MoF on N-precovered Mo(110) (8.0 N/nm²), lateral cell area: 1.12 nm² by rev-vdW-DF2 (remark: this method missed its lab check on clean surfaces) => formation energy relative to Mo(s), HF(g) and H₂(g) -1.07 eV, ΔE_ads relative to the clean surface (positive = weaker adsorption) -0.73 eV
amorphous In-Ga-Zn oxide (In:Ga:Zn = 4:1:1), O atom (of a hydroxyl; neighbours In at 2.12 Å (which has 6 O), In at 2.27 Å (4 O), In at 2.48 Å (6 O); H at 0.987 Å; 0.99 Å from the defect) at interstitial H (charge -1; as a hydroxyl; nearest metals In at 2.3 Å, Zn at 2.4 Å, In at 2.5 Å, Zn at 2.5 Å and In at 2.7 Å) by DFT-r2SCAN (remark: such values missed their lab check; a learned potential made the glass; it may ionize in a larger cell; metals trap two of the electrons, and in HSE06 such forms are almost never as stable as charge +1; the sign means little, as η is near 1) => ¹⁷O quadrupole coupling constant (C_Q) -4.26 MHz, asymmetry ηQ of the quadrupole coupling tensor 0.90
surface-bound WO(OH)Cl₂ on silicon-terminated tetragonal WSi₂(112) by r²SCAN+rVV10//rev-vdW-DF2 (remark: the same calculation in rev-vdW-DF2 missed its lab check; the surface itself rearranges) => formation energy relative to W(s), HCl(g), H₂O(g) and H₂(g) -3.57 eV
the asymmetric 52.2° grain boundary (5 -11 3)/(-5 -9 7) (Σ31) in fcc Rh by PBEsol + Landauer transport (remark: the same calculation in r2SCAN missed its lab check) => specific resistance 0.407 fΩ m², mean electron reflection probability for incidence from the (5 -11 3) grain 49.4 %, mean electron reflection probability for incidence from the (-5 -9 7) grain 47.2 %, Landauer conductance per unit area 1.188 ×10¹⁵ S/m²
single gas-phase pair of neutral Mg and Ba atoms, lowest state identified, spin-unrestricted SCF by scalar-relativistic PBE0 (remark: unlike r2SCAN's) => net number of unpaired spins at a separation of 1 Å 2, net number of unpaired spins at a separation of 3.25 Å 0.00
anatase TiO2, (112) film at -0.5% biaxial strain, space group C2/c by DD-PBE0 on r²SCAN+rVV10 geometries (remark: not checked against measurements) => theoretical band-gap energy 3.49 eV
amorphous indium gallium zinc oxide with an atomic ratio of In:Ga:Zn = 2:1:1, O atom (bonded to 1 In and 3 Zn; 3.54 Å from the defect) at interstitial H (charge +1; as a hydroxyl; nearest metals Zn at 2.3 Å, In at 2.6 Å, In at 2.7 Å, In at 2.9 Å and In at 2.9 Å) by DFT-r2SCAN (remark: not checked against measurements; a learned potential made the glass; without the cell's charged background, about 0.2 eV higher per unit of positive charge; with the core hole its sign may differ) => O 1s binding energy shift in the initial-state approximation, relative to the O mean in the pristine film 0.05 eV, initial-state O 1s core-level binding energy shift relative to the same atom in the defect-free structure 0.05 eV
gas-phase dissociative electron attachment e⁻ + GaEtCl2 → GaEtCl⁻ + Cl by ωB97M-V//ωB97X-D3(BJ) (remark: not checked against measurements) => reaction threshold energy from thermochemistry at 0 K 2.47 eV
tantalum(III) nitride (TaN) (Fm-3m, cubic), (110)[1-10] shear loading, all other σij = 0 by DFT-r2SCAN (remark: in r2SCAN the structure is unstable, or nearly so, even before it's strained) => τ_true(γ = 14%) 22.8 GPa, τ_true(γ = 17.5%) 21.6 GPa
clean NiO(100) slab, etch step CF4(g) → CF3 (on 1 Ni and 1 O) + F (on 1 Ni) (CF4 breaking its C-F bond), A = 1.38 nm² per surface cell by r²SCAN+rVV10 (remark: not checked against measurements; no Hubbard U) => adsorption energy before reaction (negative if bound) -0.34 eV, E(product) − E(separated reactants) -0.33 eV
AlI₂* + CoCl₂* → AlClI₂* + CoCl* on CoAl(110) (Al/Co termination) by r²SCAN+rVV10//rev-vdW-DF2 (remark: this method puts whole depositions too far uphill; a bond is so stretched that an adsorbate may be little more than its pieces; the energy of spin polarization is rev-vdW-DF2's; an adsorbate has partly split; the program warned about an electronic state; the slab's lower magnetic state isn't used) => ΔE of reaction with adsorbates at infinite separation -0.55 eV
Σ17 (223) twin boundary in B20 CoSi by DFT-r2SCAN (remark: not checked against measurements; r2SCAN probably overstates its magnetism; a lower structure may exist) => W_sep referenced to bulk-cut surfaces after relaxation 3.41 J m⁻²